Simulation summary

[r2SCAN+rVV10] TaNb4N5 (space group R-3m), at 8 GPa: D(E) averaged from about 0.2 eV below to about 0.2 eV above E_F = 0.456 states/eV per atom